{"formula": "boron-doped GaN, rocksalt phase, doping level 2.08% of cation sites", "case": "fully relaxed, single Ga47BN48 SQS", "xc": "DFT (LDA)", "remark": "the same calculation in HSE06 missed its lab check", "calculated electronic band gap (counting any defect levels) [eV]": 0.7}
{"formula": "wurtzite AlN alloyed with Mg and Ti at 16.7% and 16.7% of the cation sites, respectively", "case": "(0001)-oriented film at 0% biaxial strain, single Al32Mg8Ti8N48 special quasirandom structure", "xc": "DFT-PBEsol", "remark": "the same calculation in HSE06 missed its lab check", "calculated electronic band gap (counting any defect levels) [eV]": 1.6}